Simulation summary

Within PET-OMat-S+D3(BJ) (machine-learned potential), the (11-20) surface plane of trigonal GaBAs2 in P3m1, No. 156 (3.7 Å film) is found to have a surface energy of 0.61 J/m^2.
Within r²SCAN+D3(BJ), trigonal HfZrTaS6 in P312, No. 149 is found to have a heat of formation of -1.64 eV atom⁻¹.